Computed values

MgLa2Cu4Si3 (space group P-4m2) by r2SCAN => lattice parameter a 4.190 Å, cell length c 10.13 Å
MnGa2SbO8 (space group Cmmm), In substituting for Ga, 1 in 4 by MS-PBEl => density of states N(E) averaged over approximately E<sub>F</sub> ± 0.4 eV 0.295 states/eV per atom, spin polarisation in the vicinity of the Fermi level 65.79 %, cell spin magnetic moment 4.012 μ_B, largest local spin magnetic moment μ<sub>spin</sub> 2.562 μ_B
orthorhombic ordered Sb<sub>2</sub>Se<sub>0.5</sub>Te<sub>2.5</sub> (space group Imm2) by PBEsol => ΔE<sub>f</sub> -0.01 eV atom⁻¹
TiNb2Cu (space group P4mm), V substituting for Ti, 1 in 8 by BEEF-vdW => density of states N(E) averaged over approximately E<sub>F</sub> ± 0.4 eV 1.040 states/eV per atom